DFT (r2SCAN) gives cotunnite hafnium dioxide(010) (space group No. 62) (4.9 Å thick film) an IP of 7.8 eV.
DFT-PBEsol predicts that barium thioaluminate (space group No. 97) (remark: without LO-TO splitting) has an ω_max(Γ) of 505 cm^-1.
hybrid DFT (HSE06) gives Mg3MoN4(110) (space group No. 12) (11.2 Å thick film) an IP of 5.0 eV.
HSEsol gives Ru2AgNi3 (space group Pm) a near-Fermi-level density of states (DOS, window half-width ≈ 0.4 eV) of 0.364 states/eV per atom, a DOS spin polarization near EF of -33.74 % and a maximum spin magnetic moment on a single atom of 1.948 μ_B.
PET-OMAD-S (machine-learned potential) gives the W(Ti) defect (site 3 of 3) in MgTi5N6 (space group No. 12) (1 of 15 replaced) a substitution energy of 3.2 eV.
r2SCAN+rVV10 predicts that the Co(Pd) defect (next to 7 In, 6 Pd and 1 Zn) in Pd6ZnIn5 (space group No. 12) (1 of 12 replaced) (remark: doubtful) has a total spin magnetic moment of the cell of 1.865 μ_B.
hybrid DFT (HSE06) gives a neutral Te vacancy in a sheet of SnTeS4 (36-atom cell) an IP of 6.5 eV.
DFT (LDA) predicts that SrCaAg(110) (space group No. 12) (8.1 Å thick film) has a near-Fermi-level density of states (DOS, window half-width ≈ 0.2 eV) of 0.662 states/eV per atom.